## trigonal InAl2BP4 (P3m1), +1.5% uniaxial strain along [0001]
r2SCAN results
average Poisson strain: -0.329 %

## tetragonal Pd4Se (P-421c), +1.5% uniaxial strain along [001]
r2SCAN results
average Poisson strain: -0.605 %